niobyl arsenate in P4/nmm, lattice fixed to that of NbPO5 by DFT (PBEsol) => average nearest-neighbour interatomic distance 1.705 angstrom, mean distance between the arsenic site and the 4 closest atoms 1.672 angstrom
As2CaPd2 in I4/mmm, lattice fixed to that of BaPd2As2 by r2SCAN meta-GGA => average nearest-neighbour interatomic distance 2.770 angstrom, mean distance between the calcium site and the 18 closest atoms 3.516 angstrom
GaInO6Y2 in R3, under +1.5% shear between [1-100] and [0001] by DFT (PBEsol) => average nearest-neighbour interatomic distance 2.075 angstrom, shortest bond length from Y to its first coordination sphere 2.162 angstrom, first-shell Y bond distance (max.) 2.372 angstrom
BeIn2P2S in P-6m2, on the lattice of BeLu2P2S by r2SCAN meta-GGA => average nearest-neighbour interatomic distance 2.376 angstrom, mean distance between the indium site and the 6 closest atoms 2.786 angstrom